Simulation summary

1. Mo(110) slab with a p(2×1) array of O adatoms in threefold-coordinated hollows (½ monolayer), C atom (bonded to 2 H, C and Al, and to Mo of the surface) of intact adsorbed AlEt3, adsorbed at an areal density of 0.89/nm²: PBEsol ΔSCF on r²SCAN+rVV10 geometries (remark: not checked against measurements; at best metastable, as a reacted form is lower) core-level C 1s binding-energy shift (relative to C bonded to 2 H, C and Al in gaseous AlEt3, after adding the adsorbate-free surface's work function) -0.97 eV
2. a-SiO2 (4.1 OH/nm²), C atom (in a molecule with no bond to the surface; bonded to 2 H, N and C) of intact adsorbed BuNH2, adsorbed at an areal density of 0.69/nm²: HSE06 ΔSCF on r²SCAN+rVV10 geometries (remark: not checked against measurements; one small patch, and a learned potential made the glass; the surface is metastable, as it has a lower form) core-level C 1s binding-energy shift (relative to C bonded to 2 H, N and C in gaseous BuNH2) 0.11 eV
3. bare Si(100), with buckled dimers (p(2×2)), C atom (in C5H7O; bonded to H and 2 C) of reacted acetylacetone (enol) (split into C5H7O (on Si) and OH (on Si)), coverage 0.85 per nm²: PBEsol ΔSCF on r²SCAN+rVV10 geometries (remark: not checked against measurements; other products may be lower; less sure, as electrons probably drifted into a level that the hole pulls down) C 1s core-level shift with respect to the C bound to H and 2 C atoms in gaseous Hacac -0.70 eV
4. clean (110)-oriented RuAl surface, C atom (in C11H22HfN3; bonded to 2 C and Hf, and to Al and Ru of the surface) of reacted HfCp(NMe2)3 (split into C11H22HfN3 (on Al and Ru) and H (on Ru)), adsorbed at an areal density of 1.00/nm²: r²SCAN ΔSCF on r²SCAN+rVV10 geometries (remark: not checked against measurements; other products may be lower) core-level C 1s binding-energy shift (relative to C bonded to H, 2 C and Hf in gaseous HfCp(NMe2)3, after adding the adsorbate-free surface's work function) -1.50 eV, initial-state part of the C 1s shift (relative to C bonded to H, 2 C and Hf in gaseous HfCp(NMe2)3, after adding the adsorbate-free surface's work function) 1.43 eV, final-state (screening) part of the C 1s shift (relative to C bonded to H, 2 C and Hf in gaseous HfCp(NMe2)3, after adding the adsorbate-free surface's work function) -2.93 eV
5. bare (0001) face of beta-Si3N4, C atom (in C3H8Si; bonded to 3 H and Si; one of 2 alike) of reacted SiMe3Cl (split into C3H8Si (on N and Si), H (on N) and Cl (on Si)), adsorbed at an areal density of 0.67/nm²: PBEsol ΔSCF on r²SCAN+rVV10 geometries (remark: not checked against measurements; the surface is metastable, as it has a lower form; other products may be lower) C 1s binding energy shift relative to C bonded to 3 H and one Si in gas-phase SiMe3Cl -0.71 eV
6. amorphous HfO2 with 6.7 OH per nm², C atom (bonded to 2 H and 2 C) of intact adsorbed EtCOOH, coverage 0.84 per nm²: r²SCAN ΔSCF on r²SCAN+rVV10 geometries (remark: not checked against measurements; one small patch, and a learned potential made the glass) core-level C 1s binding-energy shift (relative to C bonded to 2 H and 2 C in gaseous EtCOOH) -0.87 eV, initial-state part of the C 1s shift (relative to C bonded to 2 H and 2 C in gaseous EtCOOH) 0.39 eV, final-state (screening) part of the C 1s shift (relative to C bonded to 2 H and 2 C in gaseous EtCOOH) -1.26 eV
7. nitrogen-containing SiO2 on the ±(0001) surfaces of 4H-SiC, C atom (bonded to 1 H at 1.09 Å and 3 Si at 1.87 to 1.92 Å; 0.9 Å into the 4H-SiC from the interface at the C face (000-1) of 4H-SiC) in a stack: r²SCAN ΔSCF on HSE06 geometries (remark: atoms' shifts narrowly missed their lab check; one small model of the interface) C 1s XPS peak shift toward higher binding energy from the average position inside the 4H-SiC 0.56 eV
8. Ru(0001) with a quarter monolayer of atomic oxygen adsorbed at hcp hollows in a (2×2) arrangement, C atom (bonded to 3 H and C) of intact adsorbed BuOH, adsorbed at an areal density of 0.99/nm²: PBEsol ΔSCF on r²SCAN+rVV10 geometries (remark: not checked against measurements; the hole is probably overscreened in this small cell) core-level C 1s binding-energy shift (relative to C bonded to 3 H and C in gaseous BuOH, after adding the adsorbate-free surface's work function) -0.78 eV